{"compound": "hexagonal YPO4", "method": "r²SCAN", "electric field gradient Vzz at Y [×10²¹ V/m²]": -10.0, "ηQ(Y)": 0.37, "electric field gradient Vzz at P [×10²¹ V/m²]": -0.55, "ηQ(P)": 0.53, "electric field gradient Vzz at O [×10²¹ V/m²]": 7.39, "ηQ(O)": 0.36}